When MgHfFe₃Ge (P3̄m1) is calculated with DFT-r2SCAN, the largest atomic moment is 2.47 μB, the magnetisation is 0.00 T, the size of the spin polarisation at Fermi level is 0.0 % and the lead of parallel spins over the best other order is -16 meV per magnetic atom.

We ran r²SCAN+rVV10 on Ni₂Mn₂O₅(OH)₃ (P1) and found that its largest atomic moment is 2.47 μB, its magnetisation is 0.30 T, its size of the spin polarisation at Fermi level is 100 % and its lead of parallel spins over the best other order is -16 meV per magnetic atom.

When MnCl₂ (P4₂/mnm) is calculated with r²SCAN+U, the largest atomic moment is 4.49 μB, the magnetisation is 0.00 T and the lead of parallel spins over the best other order is -29 meV per magnetic atom.

We ran DFT-r2SCAN on Rb2OsNbO6 (P63mc) and found that its largest atomic moment is 1.21 μB, its magnetisation is 0.00 T and its lead of parallel spins over the best other order is -73 meV per magnetic atom.

We ran DFT-r2SCAN on YCrO₂S (Imma) and found that its largest atomic moment is 2.44 μB, its magnetisation is 0.00 T and its lead of parallel spins over the best other order is -30 meV per magnetic atom.

We ran r²SCAN+U on ScUF₈ (P4̄) (remark: the magnetic order is undecided) and found that its largest atomic moment is 0.86 μB, its magnetisation is 0.10 T and its lead of parallel spins over the best other order is 0.0 meV per magnetic atom.

When FeRuAl₂ (Fm3̄m) is calculated with DFT (LDA), the largest atomic moment is 0.94 μB, the magnetisation is 0.26 T, the size of the spin polarisation at Fermi level is 62 % and the lead of parallel spins over the best other order is 10 meV per magnetic atom.

We ran DFT-HSE06 on LiCrVF₆ (P3̄1c) and found that its largest atomic moment is 2.48 μB, its magnetisation is 0.72 T and its lead of parallel spins over the best other order is 2 meV per magnetic atom.

When Yb₂FeP₂ (Cmc2₁) is calculated with DFT-r2SCAN, the largest atomic moment is 2.66 μB, the magnetisation is 0.00 T, the size of the spin polarisation at Fermi level is 0.0 % and the lead of parallel spins over the best other order is -83.4 meV per magnetic atom.

When Cs₂NiO₃ (P1̄) is calculated with r²SCAN+U, the largest atomic moment is 1.93 μB and the magnetisation is 0.36 T.

When SnVO₄ (Cmmm) is calculated with r²SCAN+U, the largest atomic moment is 0.83 μB, the magnetisation is 0.18 T and the lead of parallel spins over the best other order is 1 meV per magnetic atom.

When NaAlV₃O₈ (Cm) is calculated with r²SCAN+U (remark: the magnetic order is undecided), the largest atomic moment is 0.81 μB, the magnetisation is 0.25 T and the lead of parallel spins over the best other order is 0.0 meV per magnetic atom.